Computed values

- orthorhombic Zr<sub>2</sub>RuSi<sub>2</sub> (space group #71), under uniaxial strain of -1% in the [001] direction: DFT (r2SCAN) maximum distance from Si to its first-shell neighbors 2.420 Å, mean ε<sub>trans</sub> 0.202 %
- CaLaNi2Si4 (space group Amm2), +1% biaxial strain in the (100) plane: DFT (r2SCAN) maximum distance from Si to its first-shell neighbors 2.429 Å, strain perpendicular to the (100) plane -0.610 %
- HP1-SiS<sub>2</sub>, under uniaxial strain of +1.6% in the [010] direction: HSE06+D3 maximum distance from Si to its first-shell neighbors 2.133 Å
- monoclinic SiO<sub>2</sub> (space group #14), (001) plane strained biaxially by -1.6%: DFT (r2SCAN) maximum distance from Si to its first-shell neighbors 1.614 Å
- orthorhombic Ge<sub>2</sub>Sn<sub>5</sub>Si (space group #35), (001) plane strained biaxially by -3%: DFT (r2SCAN) maximum distance from Si to its first-shell neighbors 2.612 Å, strain perpendicular to the (001) plane 2.688 %
- monoclinic Si (space group #11), at a pressure of 6 GPa: DFT (r2SCAN) maximum distance from Si to its first-shell neighbors 2.350 Å, relative volume change -5.862 %
- SiC (space group Imm2), at 8 GPa: DFT (r2SCAN) maximum distance from Si to its first-shell neighbors 1.929 Å, relative volume change -3.786 %
- thortveitite-type Lu<sub>2</sub>Si<sub>2</sub>O<sub>7</sub>, (100) plane strained biaxially by -1.5%: DFT (r2SCAN) maximum distance from Si to its first-shell neighbors 1.629 Å, strain perpendicular to the (100) plane 1.247 %
- Bi2SiO5 (space group Cmc21): DFT (r2SCAN) maximum distance from Si to its first-shell neighbors 1.666 Å
- orthorhombic SiTe<sub>2</sub> (space group #72), (001) plane strained biaxially by +1.5%: r²SCAN+D3(BJ) maximum distance from Si to its first-shell neighbors 2.523 Å, strain perpendicular to the (001) plane -0.045 %
- orthorhombic SnSi<sub>7</sub> (space group #38), under uniaxial strain of +2.25% in the [001] direction: DFT (r2SCAN) maximum distance from Si to its first-shell neighbors 2.543 Å, mean ε<sub>trans</sub> -0.584 %
- monoclinic SnSi<sub>3</sub>Ge<sub>6</sub> (space group #8), at a pressure of 2 GPa: hybrid DFT (HSE06) maximum distance from Si to its first-shell neighbors 2.563 Å, relative volume change -2.484 %
- C49 ZrSi<sub>2</sub>, under uniaxial strain of +1.5% in the [100] direction: DFT (r2SCAN) maximum distance from Si to its first-shell neighbors 2.993 Å, mean ε<sub>trans</sub> -0.397 %
- orthorhombic Si<sub>4</sub>GeSn<sub>3</sub> (space group #35), (001) plane strained biaxially by +4.5%: DFT (r2SCAN) maximum distance from Si to its first-shell neighbors 2.631 Å, strain perpendicular to the (001) plane -3.701 %
- SiSn (space group Fmmm): DFT (r2SCAN) maximum distance from Si to its first-shell neighbors 2.624 Å
- Si3C (space group Imm2), -4.5% biaxial strain in the (001) plane: DFT (r2SCAN) maximum distance from Si to its first-shell neighbors 2.287 Å, strain perpendicular to the (001) plane 2.651 %